With DFT (PBEsol), we obtain for SnTiBa$_{2}$O$_{6}$ (P4/mmm, no. 123) (-1.5% isotropic strain within the (001) plane) an energy relative to the unstrained cell of 6.739 meV/atom and a mean in-plane stress, positive in tension of -5.288 GPa.

Calculations on purple plague (AuAl$_{2}$) (Fm$\bar{3}$m, no. 225) (under uniaxial strain of -0.75% in the [001] direction) with PET-OMat-S (machine-learned potential) yield an energy relative to the unstrained cell of -0.021 meV/atom and a uniaxial stress, positive in tension of 0.032 GPa.

Calculations on MoSiC$_{2}$ (P$\bar{4}$m2, no. 115) (+2% isotropic strain within the (001) plane) with DFT (LDA) (remark: doubtful) yield an energy relative to the unstrained cell of 7.809 meV/atom.

With PBE+D2, we obtain for Al$_{4}$TeSe$_{2}$S (P3m1, no. 156) (-0.75% isotropic strain within the (0001) plane) an energy relative to the unstrained cell of 1.038 meV/atom and a mean in-plane stress, positive in tension of -0.890 GPa.

With DFT (PBE), we obtain for Zr$_{3}$Si$_{3}$N$_{8}$ (P$\bar{6}$, no. 174) (+1.6% isotropic strain within the (0001) plane) an energy relative to the unstrained cell of 5.843 meV/atom and a mean in-plane stress, positive in tension of 4.647 GPa.

Calculations on FeNi$_{3}$ (R$\bar{3}$m, no. 166) (+0.5% isotropic strain within the (11$\bar{2}$0) plane) with EAM (force field) yield an energy relative to the unstrained cell of 0.740 meV/atom and a mean in-plane stress, positive in tension of 2.196 GPa.

With DFT (PBEsol), we obtain for Al$_{2}$In$_{2}$N$_{3}$As (Pm, no. 6) (shear strain of +2.25% between the [100] and [010] directions) an energy relative to the unstrained cell of 1.078 meV/atom and a shear stress of 1.001 GPa.

Calculations on MoW$_{3}$VC$_{4}$N (Cm, no. 8) (under uniaxial strain of +2.25% in the [100] direction) with MACE-MPA-0 (machine-learned potential) yield an energy relative to the unstrained cell of 7.991 meV/atom and a uniaxial stress, positive in tension of 11.27 GPa.

Calculations on SnGe (F222) (-1.2% biaxial strain in the (100) plane) with GFN1-xTB (tight binding) yield an energy relative to the unstrained cell of 3.841 meV/atom and a mean in-plane stress, positive in tension of -2.621 GPa.

With DFT (PBEsol), we obtain for LaAlO3 (Imma) (+1.12% shear strain between [100] and [010]) an energy relative to the unstrained cell of 0.332 meV/atom and a shear stress of 1.149 GPa.

Calculations on Ga5P2As3 (Cm) (+1.5% uniaxial strain along [100]) with GFN1-xTB (tight binding) yield an energy relative to the unstrained cell of 1.618 meV/atom and a uniaxial stress, positive in tension of 1.476 GPa.

With PBE+D3(BJ), we obtain for Sn2S3Se (P21/m) (-2.25% biaxial strain in the (001) plane) an energy relative to the unstrained cell of 10.91 meV/atom and a mean in-plane stress, positive in tension of -3.418 GPa.

With DFT (PBEsol), we obtain for rhombohedral double perovskite TaBiBa$_{2}$O$_{6}$ (+1.6% isotropic strain within the (10$\bar{1}$0) plane) (remark: doubtful: the cells may differ in a second way, such as a distortion that only some of them made, so their differences needn't come from the stated change) an energy relative to the unstrained cell of 1.661 meV/atom and a mean in-plane stress, positive in tension of 2.139 GPa.

With rigid-ion Morse (force field), we obtain for SnSi3O8 (P2/m) (+5.4% shear strain between [010] and [100]) an energy relative to the unstrained cell of 7.755 meV/atom and a shear stress of 5.394 GPa.

With PBE0, we obtain for dicopper oxide (Pn$\bar{3}$m, no. 224) (+1% isotropic strain within the (111) plane) (remark: doubtful: it includes the strain energy of another functional's geometry) an energy relative to the unstrained cell of 0.721 meV/atom.

Calculations on Na2Mn2AsSb (P4mm) (-1.2% uniaxial strain along [110]) with PET-OMat-S (machine-learned potential) (remark: doubtful: it relaxed to a cell whose proportions differ from the given one's by over 8%) yield an energy relative to the unstrained cell of 0.544 meV/atom and a uniaxial stress, positive in tension of -0.741 GPa.

With DFT (LDA), we obtain for wurtzite indium(III) phosphide (P6$_{3}$mc, no. 186) (under uniaxial strain of +2.4% in the [0001] direction) an energy relative to the unstrained cell of 5.315 meV/atom and a uniaxial stress, positive in tension of 2.849 GPa.

With DFT (PBEsol), we obtain for Si$_{6}$C$_{5}$Ge (Cm, no. 8) (-4.5% biaxial strain parallel to (010), zero out-of-plane strain) (remark: doubtful) an energy relative to the unstrained cell of 79.25 meV/atom.

With DFT (PBE), we obtain for wurtzite AlN (P63mc) (+1.5% uniaxial strain along [11-20]) an energy relative to the unstrained cell of 2.263 meV/atom and a uniaxial stress, positive in tension of 4.542 GPa.

With DFT (r2SCAN), we obtain for cubic SrTiO3 (Pm-3m) (-1.5% biaxial strain in the (111) plane) an energy relative to the unstrained cell of 6.789 meV/atom and a mean in-plane stress, positive in tension of -6.194 GPa.

With PET-OMat-S (machine-learned potential), we obtain for GaCrO$_{3}$ (R32, no. 155) (+0.75% isotropic strain within the (0001) plane) an energy relative to the unstrained cell of 1.301 meV/atom and a mean in-plane stress, positive in tension of 2.741 GPa.

Calculations on Sb$_{4}$GaVO$_{10}$ (Cm, no. 8) (-1.6% isotropic strain within the (001) plane) with DFT (PBE) yield an energy relative to the unstrained cell of 3.190 meV/atom and a mean in-plane stress, positive in tension of -1.857 GPa.

With DFT (PBEsol), we obtain for a two-dimensional structure of PtSnSe$_{4}$ (biaxially strained in plane by +2%) an energy relative to the unstrained cell of 8.394 meV/atom and a mean in-plane stress, positive in tension of 1.617 N/m.

With PET-MAD-S 1.6 (machine-learned potential), we obtain for Mo$_{5}$W$_{2}$N$_{7}$ (P$\bar{6}$m2, no. 187) (+3% isotropic strain within the (0001) plane) an energy relative to the unstrained cell of 27.61 meV/atom and a mean in-plane stress, positive in tension of 14.37 GPa.